Calculated properties

crystal  symmetry  system  method  remark  result
Zr3S2Se4  -  Sb at the Se position (SbSe) (site 1 of 2) in a sheet, sublattice concentration 1/12  r2SCAN+D3(BJ)-ATM  doubtful  substitution energy 2.87 eV
CaTeMoO6  P-421m  -  rev-vdW-DF2  -  threshold energy for strong absorption (10 per micrometer) 3.179 eV; reflectance (589 nm) 17.85 %; index of refraction n for 589 nm light 2.463; optical extinction coefficient at a wavelength of 589 nm 0.000; index of refraction n for 193 nm light 2.405; optical extinction coefficient at a wavelength of 193 nm 1.396
Ga9Al16Pb2P18As9  Imm2  middle pair  PBEsol  doubtful: the cell, or its vacuum, may be too small for this result  binding energy Eb of the defect pair (negative for attraction) -0.126 eV
Bi4Ni (100)  P4/nbm  13.0 Å thick layer  HISS+SOC  doubtful  near-Fermi-level density of states (DOS, window half-width ≈ 0.2 eV) 0.397 states/eV per atom
Na2In2GeSe6  Cc  neutral Se vacancy (site 5 of 6), 44-atom cell, from the pure elements  BEEF-vdW  doubtful: it includes the strain energy of another functional's geometry  formation enthalpy 2.01 eV
ordered PbSe0.75Te0.25  Cmmm  Bi at the Te position (BiTe), sublattice concentration 1/4  r2SCAN+SOC  -  calculated HOMO-LUMO gap 0.000 eV
Pt2Si3  P6_3/mmc  Rh at the Si position (RhSi) (6-fold site), x_Rh = 4.17%  SOGGA  -  near-Fermi-level density of states (DOS, window half-width ≈ 0.4 eV) 0.297 states/eV per atom
Cd3ZnCsPAs2  Fmmm  -  SevenNet-l3i5 (machine-learned potential)  -  bulk elastic modulus 26 GPa
BiYLa  P4/nmm  neutral Y monovacancy (VY), periodic cell with 24 atoms  r2SCAN  -  near-Fermi-level density of states (DOS, window half-width ≈ 0.4 eV) 0.963 states/eV per atom
Ga3Co4Ta (100)  I4/mmm  10.2 Å thick layer  r2SCAN+rVV10  -  work function 4.74 eV
ZnAgAu2  P4/mmm  -  rVV10  -  near-Fermi-level density of states (DOS, window half-width ≈ 0.2 eV) 0.274 states/eV per atom; average electron speed at the Fermi level 10.53 10⁵ m/s
In4Ni2MgCa (010)  Amm2  6.3 Å thick layer  r2SCAN  -  work function 3.83 eV
ordered Ga0.5Al0.5As  P3m1  neutral Ga monovacancy (VGa) (site 1 of 3), 48-site supercell, all Δμ = 0 relative to the elemental phases  r2SCAN  doubtful  formation enthalpy 3.69 eV
CoRu4Hf5 (101)  P4/mmm  6.3 Å thick layer  r2SCAN+rVV10  -  near-Fermi-level density of states (DOS, window half-width ≈ 0.2 eV) 0.557 states/eV per atom
PtK4P2  R-3m  neutral Pt-on-P antisite defect (PtP), 28-site supercell, all Δμ = 0 relative to the elemental phases  PET-OMat-S (machine-learned potential)  -  formation enthalpy 1.40 eV
Mg4RuRhIrAu  P2/m  -  PBEsol  -  volume 15.1 Å^3/atom